formula, space group, case, functional, remark, result
"SiOCH, modeled as methylated amorphous SiO2 with 2.8 Si-CH3 and 1.4 OH per nm²", -, "bis(2,4-dimethylpentadienyl)ruthenium adsorbed, 1.45 nm² cell", ωB97M-V//r2SCAN+rVV10, not checked against measurements; one patch of a glass that a learned potential made; the slab may have a lower form, molecular adsorption energy (negative if bound) -1.08 eV
wurtzite BeO, P63mc, "B on Be's site, charge +1, no free-carrier scattering, 1e20 defects/cm³, 300 K, relaxation-time approximation", HSE06 (partly with r2SCAN force constants) + T-matrix and Boltzmann transport, the same calculation in r2SCAN missed its lab check on dopants that give free carriers; the defect's scattering is probably a little low, upper cutoff frequency for 50% of the cumulative phonon thermal conductivity 8.7 THz; phonon mean free path Λ corresponding to a normalized cumulative thermal conductivity of 50% 77 nm
amorphous InGaZnO4 of low density (4.75 g/cm³), -, "Zn atom (bonded to 4 O; 3.89 Å from the defect) at interstitial H (charge +1; as a hydroxyl; nearest metals Zn at 2.4 Å, Ga at 2.5 Å, Ga at 2.6 Å, In at 2.8 Å and In at 3.0 Å)", r²SCAN, "not checked against measurements; a learned potential made the glass; includes a lasting rearrangement of the glass; without the cell's charged background, about 0.2 eV higher per unit of positive charge; with the core hole its sign may differ", "initial-state Zn 1s core-level shift (CLS) from the mean Zn binding energy in the defect-free film 0.38 eV; Zn 1s BE shift (initial state only, same atom, defective minus pristine) 0.26 eV"
amorphous Al2O3 surface with an OH density of 7.2 nm⁻², -, "reaction C2H3O2* + H2 → AcOH + H* at a full inhibitor layer of acetic acid (bound by AcOH + OH* → C2H3O2* + H2O; 5.4 per nm²), 1.11 nm² cell", ωB97M-V//r2SCAN+rVV10, r2SCAN+rVV10 missed its lab check on layers' densities and losses; one patch of a glass that a learned potential made; the reference surface relaxed to a lower form; the slab has a lower form, surface reaction barrier starting from the adsorbed state 1.54 eV; saddle-point energy relative to the isolated reactants 1.43 eV; ΔE_rxn (separated reactants → adsorbed products) 1.27 eV; E(separated products) − E(separated reactants) 1.89 eV; desorption energy of the gaseous by-product 0.61 eV
CH2N(ads) → CH2(ads) + N(ads) on the Mo(321) surface, -, -, rev-vdW-DF2, -, "r(C···N) of the scissile bond in the transition structure 1.99 angstrom; ν‡ (magnitude of the imaginary frequency, fixed slab) 415 cm-1; transition-state net Bader charge of the adsorbate -1.56 e; ZPE(TS) − ZPE(reactant state) -0.08 eV"
non-crystalline In–Ga–Zn oxide with [In]:[Ga]:[Zn] = 3:2:1, -, "In atom (neighbours O at 2.05, 2.13, 2.13, 2.19 and 2.22 Å; nearest metal In at 3.06 Å; 4.76 Å from the defect) at an O vacancy (charge +1; the missing O was bonded to 1 In and 2 Ga; nearest metals In at 2.1 Å, Ga at 2.2 Å, Ga at 2.4 Å, Ga at 3.2 Å and In at 3.8 Å)", r²SCAN, not checked against measurements; a learned potential made the glass; this method's Ga and In couplings were 30 to 70% too small in two measured radicals; the isotropic part lacks core polarization; this form is never the stable one in HSE06, isotropic part of the ¹¹⁵In hyperfine tensor 50.9 MHz; ¹¹⁵In hyperfine coupling tensor principal component (smallest in magnitude) 49.5 MHz; ¹¹⁵In A-tensor principal value (middle by absolute value) 49.8 MHz; A_max(¹¹⁵In) (hyperfine principal value of largest magnitude) 53.6 MHz
gas-phase dissociation triaz → (CH3)2CHNNN + iPr, -, "parent molecule: the neutral radical of the 1,3-diisopropyltriazenido ligand", r2SCAN-D4//ωB97X-D3(BJ), not checked against measurements, D_0 0.53 eV
aqueous cleavage of the Si-Si bond of SiH2(OH)-SiH2CH3 (a cluster model of carbon-doped silicon) by HF2⁻, -, "3 further explicit waters, etchant at 1 mol/L, associative path", DLPNO-CCSD(T)/CBS//B3LYP-D4 plus ωB97M-V/SMD solvation, this method missed its lab check; the change with temperature is unreliable, log10 of the pseudo-first-order Eyring rate constant per bond in s⁻¹ at 80 °C and 1 mol/L etchant -3.4